Computed values

At the r²SCAN level, BaSrAg4Ge2Si2 (Amm2) (+4.5% biaxial strain in the (001) plane) shows a maximum first-shell Ba–neighbour separation r_max of 3.562 Å and a (001) out-of-plane strain of -3.724 %.

According to r²SCAN, orthorhombic BaO3Ti has a maximum first-shell Ba–neighbour separation r_max of 2.977 Å.

According to PBEsol, BaCa4Te5 (C2/m) (-4.5% biaxial strain in the (001) plane) has a maximum first-shell Ba–neighbour separation r_max of 3.363 Å and a (001) out-of-plane strain of 3.337 %.

At the r²SCAN level, BaTaNbO6 (Cm) (-0.75% uniaxial strain along [001]) shows a maximum first-shell Ba–neighbour separation r_max of 2.692 Å and an average transverse strain of 0.121 %.

According to HSE06, BaZnTe2O7 (Ama2) has a maximum first-shell Ba–neighbour separation r_max of 3.039 Å.

At the r²SCAN level, BaN8OSi6 (Imm2, orthorhombic) (pressure: 3 GPa) shows a maximum first-shell Ba–neighbour separation r_max of 2.801 Å and a volumetric change of -1.629 %.

At the r²SCAN level, BaCaGa4O8 (Imm2) (at 5 GPa) shows a maximum first-shell Ba–neighbour separation r_max of 2.966 Å and a volumetric change of -4.716 %.

According to r²SCAN, BaO8P2Si (C2/m, monoclinic) (pressure: 3 GPa) has a maximum first-shell Ba–neighbour separation r_max of 2.938 Å and a volumetric change of -3.568 %.

According to HSE06, Ag2Ba2S2Se (C2/m, monoclinic) ((001) biaxial strain, ε = +1.5%) has a maximum first-shell Ba–neighbour separation r_max of 3.676 Å and a (001) out-of-plane strain of -0.708 %.

At the HSE06 level, Ba2SSeTe2 (P1, triclinic) ((001) biaxial strain, ε = -1.2%) shows a maximum first-shell Ba–neighbour separation r_max of 3.664 Å and a (001) out-of-plane strain of 1.179 %.

According to r²SCAN, BaBrClH (Pm, monoclinic) ((001) biaxial strain, ε = +1%) has a maximum first-shell Ba–neighbour separation r_max of 4.086 Å and a (001) out-of-plane strain of -0.879 %.

At the r²SCAN level, Ba2O3Sr (Immm, orthorhombic) (-3% [010] uniaxial strain) shows a maximum first-shell Ba–neighbour separation r_max of 2.865 Å and an average transverse strain of 0.827 %.

At the r²SCAN level, BaN3V (Cmcm, orthorhombic) (pressure: 4 GPa) shows a maximum first-shell Ba–neighbour separation r_max of 3.044 Å and a volumetric change of -3.792 %.